| crystal | symmetry | method | result |
|---|---|---|---|
| monoclinic Au6PdZn2 | C2/m | r2SCAN | magnitude of the Zn quadrupole coupling constant 14.8 MHz; highest nuclear quadrupole resonance frequency of zinc 4.30 MHz |
| RbTh2(PO4)3 | C2/c | r2SCAN | magnitude of the Th quadrupole coupling constant 1856 MHz; highest nuclear quadrupole resonance frequency of thorium 526 MHz |
| tetragonal Au3Ge4La2Pd | P-4m2 | r2SCAN | magnitude of the Pd quadrupole coupling constant 31.5 MHz; highest nuclear quadrupole resonance frequency of palladium 9.45 MHz |
| orthorhombic BiInLa4O | Cmcm | r2SCAN+rVV10 | magnitude of the Bi quadrupole coupling constant 110 MHz; highest nuclear quadrupole resonance frequency of bismuth 17.1 MHz; electric field gradient Vzz at O -0.17 ×10²¹ V/m²; EFG asymmetry parameter η at the O site 0.65; magnitude of the O quadrupole coupling constant 0.104 MHz; highest nuclear quadrupole resonance frequency of oxygen 0.029 MHz |